First-principles data

Compound & Symmetry & Case & Functional & Remark & Result \\
\hline
SrAl2As2 & P63/mmc & - & PET-OMAD-S (machine-learned potential) & - & lowest zone-center optical phonon frequency (negative if imaginary) 48.16 1/cm \\
SrTiF5 & C2/c & under 1.5 GPa & GW (G0W0 from r²SCAN) & - & calculated electronic band gap 4.85 eV \\
Sc2S3 & C2/m & -1.5% [010] uniaxial strain & PET-OMat-S (machine-learned potential) & - & strain energy per atom 1.579 meV/atom; uniaxial stress σ (positive in tension) -1.603 GPa \\
ordered Cd0.25Zn0.75S0.75Se0.25 & R3m & - & PET-OMat-S+D3(BJ) (machine-learned potential) & without LO-TO splitting & ω_max(Γ) 309 1/cm \\